- CuPd (space group Pm-3m, #221), in shear on (110) along [1-11], other stresses relaxed: r2SCAN (remark: past the first instability in r2SCAN) lowest phonon frequency (over a small supercell's wavevectors without the translations, negative if imaginary, at 7% shear strain) -1.05 THz, lowest phonon frequency (over a small supercell's wavevectors without the translations, negative if imaginary, at 8.8% shear strain) -1.32 THz
- vanadium trialuminide (space group I4/mmm, #139), D022 structure, in tension along [001], other stresses relaxed: r2SCAN (remark: run without spin, though a magnetic state lies lower at the highest stress) lowest phonon frequency (over a small supercell's wavevectors without the translations, negative if imaginary, at 12.5% tensile strain) 2.77 THz, lowest phonon frequency (over a small supercell's wavevectors without the translations, negative if imaginary, at 15% tensile strain) 2.18 THz
- carborundum (space group F-43m, #216), under a constant hydrostatic pressure of 4 GPa, in tension along [100], other stresses relaxed, stress and strain counted from the hydrostatic state: r2SCAN lowest phonon frequency (over a small supercell's wavevectors without the translations, negative if imaginary, at 30% tensile strain) 5.70 THz
- SrF2 (space group Fm-3m), fluorite-type structure, in tension along [110], other stresses relaxed: r2SCAN (remark: past the first instability in r2SCAN) lowest phonon frequency (over a small supercell's wavevectors without the translations, negative if imaginary, at 15% tensile strain) -1.19 THz, lowest phonon frequency (over a small supercell's wavevectors without the translations, negative if imaginary, at 17.5% tensile strain) -2.34 THz, lowest phonon frequency (over a small supercell's wavevectors without the translations, negative if imaginary, at 20% tensile strain) -2.98 THz
- magnesium difluoride (space group P4_2/mnm, #136), rutile-type structure, in tension along [001], other stresses relaxed: r2SCAN (remark: past the first instability in r2SCAN) lowest phonon frequency (over a small supercell's wavevectors without the translations, negative if imaginary, at 20% tensile strain) -1.74 THz, lowest phonon frequency (over a small supercell's wavevectors without the translations, negative if imaginary, at 22.5% tensile strain) -3.28 THz, lowest phonon frequency (over a small supercell's wavevectors without the translations, negative if imaginary, at 25% tensile strain) -4.70 THz
- Al3Sc (space group Pm-3m), L12 structure, under a constant hydrostatic pressure of 4 GPa, in tension along [100], other stresses relaxed, stress and strain counted from the hydrostatic state: r2SCAN (remark: past the first instability in r2SCAN) lowest phonon frequency (over a small supercell's wavevectors without the translations, negative if imaginary, at 15% tensile strain) -1.17 THz, lowest phonon frequency (over a small supercell's wavevectors without the translations, negative if imaginary, at 25% tensile strain) -5.11 THz
- vanadium aluminium carbide (space group P6_3/mmc, #194), MAX-phase structure, in tension along [10-10], other stresses relaxed: r2SCAN lowest phonon frequency (over a small supercell's wavevectors without the translations, negative if imaginary, at 22.5% tensile strain) 1.55 THz
- scandium(III) nitride (space group Fm-3m, #225), in tension along [100], other stresses relaxed: r2SCAN (remark: past the first instability in r2SCAN) lowest phonon frequency (over a small supercell's wavevectors without the translations, negative if imaginary, at 5% tensile strain) -1.95 THz, lowest phonon frequency (over a small supercell's wavevectors without the translations, negative if imaginary, at 10% tensile strain) -6.33 THz, lowest phonon frequency (over a small supercell's wavevectors without the translations, negative if imaginary, at 15% tensile strain) -8.38 THz
- IrAl3 (space group P6_3/mmc, #194), Na3As-type structure, in tension along [2-1-10], other stresses relaxed: r2SCAN lowest phonon frequency (over a small supercell's wavevectors without the translations, negative if imaginary, at 2.5% tensile strain) 1.67 THz